Simulation summary

ωB97M-V//ωB97X-D3(BJ) run on gas-phase dissociative electron attachment e⁻ + GeMe3(NHtBu) → GeMe3⁻ + NHtBu (remark: not checked against measurements) finished: minimum energy thermochemically required for the reaction at 0 K = 2.31 eV
ωB97M-V//ωB97X-D3(BJ) run on gas-phase ion-pair formation e⁻ + ZnPh2 → ZnPh⁺ + Ph⁻ + e⁻ (remark: not checked against measurements) finished: minimum energy thermochemically required for the reaction at 0 K = 9.56 eV
PBE0-D3(BJ)//ωB97X-D3(BJ) run on gas-phase dissociative electron attachment e⁻ + HfCl3(OSiMe3) → HfCl2(OSiMe3) + Cl⁻ (remark: not checked against measurements) finished: minimum energy thermochemically required for the reaction at 0 K = 1.75 eV
CCSD(T)//ωB97X-D3(BJ) run on gas-phase dissociative electron attachment e⁻ + GeEtCl → GeCl⁻ + C2H5 (remark: not checked against measurements) finished: minimum energy thermochemically required for the reaction at 0 K = 1.28 eV
ωB97M-V//ωB97X-D3(BJ) run on gas-phase dissociative ionization e⁻ + AlH3(NCMe) → AlH3⁺ + MeCN + 2 e⁻, NCMe: acetonitrile (remark: not checked against measurements) finished: minimum energy thermochemically required for the reaction at 0 K = 11.23 eV
ωB97M-V//ωB97X-D3(BJ) run on dissociative electron attachment to gas-phase PCl2Br yielding Br⁻ and PCl2 (remark: not checked against measurements) finished: minimum energy thermochemically required for the reaction at 0 K = -0.65 eV
CCSD(T)//ωB97X-D3(BJ) run on the gas-phase dissociative electron attachment e⁻ + IrH2 → IrH + H⁻ (remark: not checked against measurements) finished: minimum energy thermochemically required for the reaction at 0 K = 2.38 eV
CCSD(T)//ωB97X-D3(BJ) run on gas-phase ion-pair formation e⁻ + Mo(allyl)(CO) → Mo(allyl)⁻ + CO⁺ + e⁻ (remark: not checked against measurements; some of this molecule's thresholds have a large triples correction; a ground state's spin is unsure) finished: minimum energy thermochemically required for the reaction at 0 K = 14.89 eV